First-principles data

DFT-PBEsol predicts that Ni2AuSn (#63) has a volume of 14.2 Å³/atom. rVV10 gives LaCl2Br (R-3m) a volume of 27.9 Å³/atom. HSEsol gives Ti2In (Cmcm) a volume of 17.7 Å³/atom. DFT-PBEsol gives Ga2AlN2As (P3m1) a volume of 14.1 Å³/atom.